We ran r²SCAN+rVV10 on the reaction O-H* + Si(OEt)4 + MeNH2 → O-Si(OEt)3* + EtOH + MeNH2 (first ligand exchange) on α-cristobalite SiO₂(101) with a single-silanol density of 4.9 nm⁻² (A_cell = 1.63 nm²) and found that its length of the new Si-O bond in the product is 1.62 Å.